Simulation summary

crystal & case & method & remark & reaction threshold energy from thermochemistry at 0 K [eV] \\
\hline
gas-phase ion-pair formation e⁻ + MeNHNH2 → NH2NHCH2⁺ + H⁻ + e⁻ & parent molecule: methylhydrazine & B2GP-PLYP-D3(BJ)//ωB97X-D3(BJ) & not checked against measurements & 9.25 \\
gas-phase dissociative electron attachment e⁻ + SiCl2(NMe3) → SiCl(NMe3) + Cl⁻ & - & B2GP-PLYP-D3(BJ)//ωB97X-D3(BJ) & not checked against measurements & 0.90 \\
the gas-phase dissociative ionization e⁻ + ZnMe(GeH3) → Zn(GeH3) + CH3⁺ + 2 e⁻ & - & ωB97M-V//ωB97X-D3(BJ) & not checked against measurements & 12.74 \\
gas-phase DEA reaction WOF$_{2}$ + e⁻ → WOF⁻ + F & - & r²SCAN-D4//ωB97X-D3(BJ) & not checked against measurements; a ground state's spin is unsure & 4.67 \\
gas-phase dissociative ionization e⁻ + Al(vinyl)Cl2 → Al(vinyl)Cl⁺ + Cl + 2 e⁻ & - & B2GP-PLYP-D3(BJ)//ωB97X-D3(BJ) & not checked against measurements & 12.01 \\
gas-phase dissociative electron attachment e⁻ + AlCl(NEt2) → AlCl + NEt2⁻ & - & CCSD(T)//ωB97X-D3(BJ) & not checked against measurements & 1.15 \\
gas-phase ion-pair formation e⁻ + SiH2(iPr) → SiH2⁻ + iPr⁺ + e⁻ & - & CCSD(T)//ωB97X-D3(BJ) & not checked against measurements & 8.78 \\
gas-phase dissociative electron attachment e⁻ + NiH(acac) → NiH + acac⁻ & acac: acetylacetonato & PBE0-D3(BJ)//ωB97X-D3(BJ) & not checked against measurements & 0.87 \\
dissociative electron ionisation of an isolated W(C$_{6}$H$_{6}$)(CO)$_{3}$ molecule into W(CO)$_{3}$⁺, neutral C$_{6}$H$_{6}$ and 2 outgoing electrons & - & PBE0-D3(BJ)//ωB97X-D3(BJ) & not checked against measurements & 11.41 \\
gas-phase dissociative ionization e⁻ + SbHMe → SbH + CH3⁺ + 2 e⁻ & - & CCSD(T)//ωB97X-D3(BJ) & not checked against measurements & 11.95 \\
the gas-phase dissociative electron attachment e⁻ + SiH3Cl → SiH2Cl⁻ + H & - & PBE0-D3(BJ)//ωB97X-D3(BJ) & not checked against measurements & 1.94 \\
electron-induced dipolar dissociation of gaseous C$_{2}$Cl$_{4}$ into Cl⁻ and CCl$_{2}$CCl⁺ & parent molecule: tetrachloroethylene & B2GP-PLYP-D3(BJ)//ωB97X-D3(BJ) & not checked against measurements & 8.99 \\
dissociative electron capture by Sb(NH$_{2}$)$_{3}$ in the gas phase giving Sb(NH$_{2}$)$_{2}$ + NH$_{2}$⁻ & - & ωB97M-V//ωB97X-D3(BJ) & not checked against measurements & 2.24 \\
the gas-phase dissociative electron attachment e⁻ + B(NCO)3 → B(NCO)2 + NCO⁻ & - & PBE0-D3(BJ)//ωB97X-D3(BJ) & not checked against measurements & 2.13 \\
gas-phase dissociative electron attachment e⁻ + WO(OMe)2 → WO(OMe)⁻ + OCH3 & - & CCSD(T)//ωB97X-D3(BJ) & not checked against measurements; a ground state's spin is unsure & 3.54 \\
gas-phase dissociative ionization e⁻ + NEt2 → CH3CH2NCH2 + CH3⁺ + 2 e⁻ & parent molecule: diethylaminyl radical & r²SCAN-D4//ωB97X-D3(BJ) & not checked against measurements & 11.22 \\
the gas-phase dissociative electron attachment e⁻ + HfCl2(OMe)2 → HfCl(OMe)2 + Cl⁻ & - & ωB97M-V//ωB97X-D3(BJ) & not checked against measurements & 1.77 \\
gas-phase ion-pair formation e⁻ + GeCl2(SMe2) → GeCl(SMe2)⁺ + Cl⁻ + e⁻ & - & ωB97M-V//ωB97X-D3(BJ) & not checked against measurements & 6.71 \\
the gas-phase dissociative ionization e⁻ + ScCl2(SMe) → ScCl2⁺ + SMe + 2 e⁻ & - & CCSD(T)//ωB97X-D3(BJ) & not checked against measurements & 10.94 \\
dissociative ionization of gaseous SnF$_{2}$(OH) by electron impact to give SnF$_{2}$ + OH⁺ + 2 e⁻ & - & PBE0-D3(BJ)//ωB97X-D3(BJ) & not checked against measurements & 14.54 \\
the gas-phase ion-pair formation e⁻ + Ti(C5Me5)(OMe) → Ti(OMe)⁺ + C5Me5⁻ + e⁻ & - & PBE0-D3(BJ)//ωB97X-D3(BJ) & not checked against measurements & 9.17 \\
the gas-phase dissociative ionization e⁻ + H2CS → HCS + H⁺ + 2 e⁻ & - & ωB97M-V//ωB97X-D3(BJ) & not checked against measurements & 17.37 \\
gas-phase DEA reaction POI$_{2}$ + e⁻ → PI$_{2}$⁻ + O & - & CCSD(T)//ωB97X-D3(BJ) & not checked against measurements & 2.71 \\
gas-phase DEA reaction WOCl + e⁻ → WCl⁻ + O & - & CCSD(T)//ωB97X-D3(BJ) & not checked against measurements; some of this molecule's thresholds have a large triples correction & 5.95 \\